Crystal & Symmetry & Case & Theory & Remark & Result \\
\hline
freestanding 2H-phase WSe2 monolayer with one Se atom replaced by P under 2% in-plane biaxial compression & - & - & r2SCAN+rVV10 & depends on the cell's size; a carrier spreads over the cell; a lower bound, as the guest's own compounds aren't counted; not checked against measurements & formation energy when neutral (W-rich, with P from black P) 0.68 eV; formation energy when neutral (Se-rich, with P from black P) 1.47 eV \\
polar Pca2_1 Hf0.5Zr0.5O2(001) slab between the (110) faces of two molybdenum electrodes shorted together & - & 8 cation planes thick, ordered alloy, bcc Mo strained to fit the film, abrupt single-domain model, polarization counted from cubic fluorite, with Ru in place of the metal of the electrode's first plane at its top interface, at the bottom electrode & PBEsol on r2SCAN+rVV10 geometries & the same calculation in r2SCAN+rVV10 missed its lab check; an electrode reconstructed; includes any change in the interface's bonding & change in the electron barrier on polarization switching (pointing away from the electrode minus toward it) 0.20 eV \\
beta-Si3N4 (0001) (clean surface) & - & surface Si atom (bonded to 3 N, and to As of the adsorbate; 0.3 Å below the adsorbate-free surface's top heavy atom) beside reacted AsH3 (split into AsH (on N and Si), H (on Si) and H (on N)), coverage 0.67 per nm² & PBEsol ΔSCF on r2SCAN+rVV10 geometries & its lab check passed, but had no case like this; the surface is metastable, as it has a lower form; other products may be lower & core-level Si 2p3/2 binding energy (from the vacuum level of the adsorbate-free surface, calibrated to one measured line) 106.57 eV; core-level Si 2p3/2 binding-energy shift (relative to the substrate's own line) -0.15 eV \\
gaseous InH2(OSiMe3) & - & name: dihydrido(trimethylsiloxo)indium & G0W0@ωB97X-D3(BJ)//ωB97X-D3(BJ) & not checked against measurements & binding energy of occupied level 14 (counted from the highest, with levels of like energy grouped) 28.8 eV \\
migration of Bi atoms through the bulk copper lattice & - & - & RPBE & the same calculation in r2SCAN missed its lab check & activation energy including any defect formation 1.26 eV \\
AlGaSb2 & #115 & Mg-on-Ga substitution, an ordered alloy, in the growth that favours it most, with chemical potentials relative to the elements of -0.82 eV for Mg and -0.41 eV for Ga & r2SCAN+rVV10 with HSE06 band edges + a hydrogenic model with r2SCAN's band mass & not checked against measurements & formation energy with Fermi level at valence band top (charge 0) 0.91 eV \\
VC(100) slab & #225 & 16.6 Å slab, relaxed in the 1×1 cell, cut between atomic planes 2.07 Å apart, with V and C outermost on both sides, for the V atom 0.18 Å below the outermost atom & r2SCAN & - & outward displacement from the bulk site -0.14 Å; lateral displacement from the bulk site 0.00 Å; Bader charge 1.57 e; shortest V-C distance 1.918 Å \\
WSi2 & - & [1-11] step on the (110) surface, C11b structure, unreconstructed, one layer high, from the vicinal (4 3 -1) surface with terraces 13.7 Å wide, third lowest-energy edge termination in PBEsol at midway chemical potentials, whose least coordinated atom is W with 5 neighbours, with 1 fewer Si atom per period than the crystal and its terraces would have & LDA on rescaled PBEsol geometries & the same calculation in r2SCAN+rVV10 missed its lab check & step formation energy per period (chemical potentials midway between the pure elements' limits) 1962 meV; step formation energy per length (chemical potentials midway between the pure elements' limits) 435.7 meV/Å; step formation energy per period (W-rich, at pure W's chemical potential) 1638 meV; step formation energy per period (Si-rich, at pure Si's chemical potential) 2286 meV \\
monoclinic Ga2O3 & - & Ir-on-Ga substitution, charge +2, spin 1, on the Ga site with 6 O at a mean 2.00 Å, about Cs symmetry, nucleus: Ir with 6 O at 1.91 to 2.01 Å, part of the defect and with the most spin & HSE06 & transition-metal guests' couplings missed their lab check; the orbital term is left out, and may be large; the isotropic part lacks core polarization; in a test radical the isotropic part was over 25% off the all-electron value & axial ¹⁹³Ir hyperfine coupling b (A∥ = a + 2b) 10.6 MHz \\
unpassivated clean GaAs(110) surface & - & reaction Ga(CH3)3(g) → Ga(CH3)2* + CH3* (dissociative adsorption; Ga(CH3)2 goes to the As atom and CH3 to the Al atom) at two bonded surface atoms (bare Al and bare As), 1.35 nm² cell & r2SCAN+rVV10 & - & zero-point correction to the reaction energy (from the separated reactants to the product) 0.04 eV \\
amorphous oxide with a metal composition of In:Ga:Zn = 2:1:2 & - & In atom (bonded to 4 O; 3.86 Å from the defect) at an O vacancy holding two H (charge 0; as two H on metals; the missing O was bonded to 3 In and 1 Zn; nearest metals In at 2.0 Å, Zn at 2.1 Å, In at 2.2 Å, In at 2.3 Å and Zn at 3.6 Å) & HSE06 on r2SCAN geometries & such values missed their lab check, which had only other elements; a learned potential made the glass & quadrupole coupling C_Q of ¹¹⁵In -239 MHz \\
a-InZnO (In:Zn = 5:1) & - & In atom (bonded to 6 O; 3.51 Å from the defect) at interstitial H (charge -1; as a hydroxyl; nearest metals Zn at 2.6 Å, In at 2.6 Å, In at 2.7 Å, In at 2.8 Å and In at 2.8 Å) & r2SCAN & such values missed their lab check, which had only other elements; a learned potential made the glass; it may ionize in a larger cell; metals trap two of the electrons, and in HSE06 such forms are almost never as stable as charge +1; includes a lasting rearrangement of the glass & quadrupole coupling C_Q of ¹¹⁵In -116 MHz; field-gradient asymmetry η 0.68 \\
amorphous In-Ga-Zn oxide (In:Ga:Zn = 3:2:1) & - & In atom (bonded to 5 O; to 6 O without the defect; 2.94 Å from the defect) at interstitial H (charge -1; as H on metal; nearest metals In at 1.8 Å, Ga at 2.4 Å, Ga at 2.9 Å, In at 2.9 Å and Zn at 3.0 Å) & r2SCAN & not checked against measurements; a learned potential made the glass; usually not the lowest form at this charge; without the cell's charged background, about 0.2 eV higher per unit of positive charge; with the core hole its sign may differ & initial-state In 1s binding-energy shift (relative to its element's mean in the defect-free film) 0.04 eV; initial-state In 1s binding-energy shift (relative to the same atom without the defect) -0.06 eV \\
Be/Ge co-doped rocksalt AlN with 16.7% Be and 16.7% Ge on the cation sites & - & stress-free, one quasi-random Al32Be8Ge8N48 cell & r2SCAN+rVV10 & - & volume per cation site 16.45 Å³ \\
non-centrosymmetric orthorhombic Pca21 ZrO2 co-substituted with N on 1.56% of the anion positions and Cl on 1.56% of the anion positions & - & stress-free, Zr32O62NCl cell, uniform polarization reversal through the tetragonal structure & r2SCAN+rVV10 & - & volume per cation site (at the transition state) 34.16 Å³; calculated band gap (at the transition state) 4.18 eV \\
F-terminated monoclinic HfO2(001) (7.6 bridging F/nm²) & - & C atom (bonded to 2 H, C and Zn, and to Hf of the surface) of intact adsorbed ZnEt2, coverage 0.95 per nm² & PBEsol ΔSCF on r2SCAN+rVV10 geometries & not checked against measurements; one of several forms of this termination; the surface is metastable, as it has a lower form & core-level C 1s binding-energy shift (relative to C bonded to 2 H, C and Zn in gaseous ZnEt2) -0.21 eV \\
interstitial O near the interface of SiO2 on 4H-SiC(1-100) & - & 5.5 Å into the 4H-SiC from interface 2, bonded to 1 C + 1 Si at charge 0, bonded to 4 Si at charge -2 & r2SCAN & one site in one model; its depth differs with its charge; the same calculation in HSE06 missed its lab check & effective correlation energy U (charge -1) -1.81 eV \\
a-SiO2 surface at a coverage of 4.1 OH/nm² & - & band of the symmetric N-C stretch of CH3 bonded to N (2 modes per cell) at the reacting site before the step O-H* + O-Hf(C5H5)(NMe2)2* → (O)2Hf(C5H5)(NMe2)* + HNMe2 (earlier: HfCp(NMe2)3 binds at O-H and loses NMe2 as HNMe2), 1.5 nm² cell & rev-vdW-DF2 & not checked against measurements; one small patch, and a learned potential made the glass & infrared intensity (per cell, field normal to the surface) 32 km/mol \\
reaction I2* → 2 I* on Ni/Si-terminated NiSi(111) precovered with 13.0 O per nm² & - & 1.16 nm² cell & harmonic transition-state theory on optB88-vdW//rev-vdW-DF2 & the same calculation in rev-vdW-DF2 missed its lab check on clean surfaces' barriers; the surface itself rearranges; the layer rearranges into a lower form than its reference; an adsorbed state may be short-lived; the layer has a lower arrangement that the search missed; counts from the reactant's rearranged layer; the top may be too high, as its layer is in a higher form than the reactant's; may include a further rebuilding of the surface; only an estimate, as no saddle converged & log10 of the forward rate constant in s⁻¹ (200 °C) 8.3; log10 of the forward rate constant in s⁻¹ (300 °C) 9.0; log10 of the forward rate constant in s⁻¹ (400 °C) 9.5 \\
gas-phase reaction Hf(CH3O)3F + HF → Hf(CH3O)2F2 + CH3OH & - & - & PBE0-D3(BJ)//ωB97X-D3(BJ) & the same calculation in ωB97M-V missed its lab check on transition metals' reaction enthalpies & reaction enthalpy at 298 K -42.4 kJ/mol \\
luzonite AlGa3As4 & #215 & interstitial Pt, an ordered alloy, with the pure elements as reservoirs & r2SCAN with HSE06 band edges & a lower state may be missing; not checked against measurements & formation energy with Fermi level in mid gap 1.69 eV; most stable charge with Fermi level in mid gap 0.00 e \\
non-crystalline As2Se3 & - & reaction As-Se + NH3 → As-NH2 + H-Se of one molecule with one As-Se bond, at one 2.43 Å bond picked for a low transition state and for a low product, with the attacked As bonded to 3 Se, and the leaving Se to 2 As at an angle of 91° to the bond, in the product & r2SCAN+rVV10 & a learned potential made the glass & distance from the attacked As to the leaving Se 3.62 Å; distance from the attacked As to the molecule's N 1.86 Å; distance from the molecule's N to the transferred H 4.23 Å; distance from the leaving Se to the transferred H 1.48 Å \\
the gas-phase protolysis TiCl4 + HBr → TiBrCl3 + HCl & - & - & r2SCAN-D4//ωB97X-D3(BJ) & the same calculation in ωB97M-V missed its lab check on transition metals' reaction enthalpies & reaction enthalpy at 298 K 0.1 kJ/mol \\
a-GaZnO (Ga:Zn = 2:1) & - & O atom (bonded to 2 Ga and 2 Zn; 2.47 Å from the defect) (the lower in shift of 2 such) at an O vacancy with one H 2.5 Å away (charge -1; as H on metal; the missing O was bonded to 2 Ga and 2 Zn; the metals nearest to the vacant site are Zn at 1.6 Å, Ga at 2.1 Å, Ga at 2.2 Å, Zn at 2.4 Å and Ga at 3.6 Å) & r2SCAN & not checked against measurements; a learned potential made the glass; metals trap two of the electrons; without the cell's charged background, about 0.2 eV higher per unit of positive charge; with the core hole its sign may differ & initial-state O 1s binding-energy shift (relative to its element's mean in the defect-free film) -0.29 eV; initial-state O 1s binding-energy shift (relative to the same atom without the defect) -0.25 eV \\
monoclinic HfO2, space group P21/c, with Sc on 3.12% and V on 3.12% of cation sites & - & stress-free, one quasi-random Hf30ScVO64 cell & r2SCAN+rVV10 & - & density 9.866 g/cm³; effective polar phonon frequency 334 cm-1 \\
excess Rh atom in non-crystalline Si2N2O & - & mean over cells' lowest sites & r2SCAN & not checked against measurements; a learned potential made the glass; the guest binds to a flaw of the glass in some cells & transition level above valence band (+2/+1) 0.04 eV; transition level above valence band (+1/0) 0.71 eV; transition level above valence band (0/-1) 1.66 eV \\
bond scission of adsorbed CH3CHCHC that gives CH2CHCHC* and H* on iridium (100) & - & - & optB88-vdW//rev-vdW-DF2 & the same calculation in rev-vdW-DF2 missed its lab check & activation barrier from the adsorbed reactant 0.66 eV \\
non-polar orthorhombic (Pbcn) HfO2 with La on 6.25% of the cation sites, compensating vacancies on 1.56% of the O sites and uncompensated vacancies on 3.12% of the O sites & - & stress-free, one quasi-random Hf30La2O61 cell & r2SCAN+rVV10 & not checked against measurements; an electronic state is unsure & energy relative to the polar Pca21 phase 80.3 meV per formula unit \\
ZB GaAs & - & As vacancy complexed with a Sn-on-Ga substitution, net spin 1 μB at charge +1 and 0 μB at charge 0, in a metastable form at charge +1 & DD-r2SCAN & one charge is never the lowest (negative U) & mass-weighted displacement ΔQ between the charge states (+1/0) 10.68 amu^½ Å; largest displacement of an atom between the charge states (+1/0) 0.91 Å \\
Si-O bond breaking by H2O in the water-solvated Si(OH)2F-OSiH3 cluster model of SiO2 & - & 2 further explicit waters, in pure water, associative path & ωB97M-V/C-PCM//B3LYP-D4 & this method missed its lab check; the change with temperature is unreliable & log10 of the Eyring rate per bond in s⁻¹ (80 °C, in pure water) 0.9; log10 of the Eyring rate per bond in s⁻¹ (160 °C, in pure water) 1.3 \\
H interstitial in amorphous In-Hf-Zn-O (In:Hf:Zn = 3:1:2) & - & charge -1, as a hydroxyl whose O is bonded to Zn at 2.06 Å, In at 2.19 Å, In at 2.57 Å, with the next O 2.07 Å from H & r2SCAN & a learned potential made the glass; this method's wavenumbers just missed their lab check & harmonic O-H stretch wavenumber 3498 cm-1; O-H bond length 0.978 Å; Bader charge of H 0.59 e \\
2H-MoSe2 (P63/mmc) containing 2.0×10²¹ cm⁻³ substitutional F_Se defects (6.25% of Se sites) & - & bulk layered crystal, periodic array of neutral dopants, at the undoped r2SCAN+rVV10 lattice, site symmetry m, no spin-orbit coupling & HSE06 on r2SCAN+rVV10 geometries & not checked against measurements; another form is close in energy, and other methods may prefer it & magnetic moment per dopant 1 μB; magnetic moment on F 0.04 μB; magnetic moment on F's neighbors 1.03 μB \\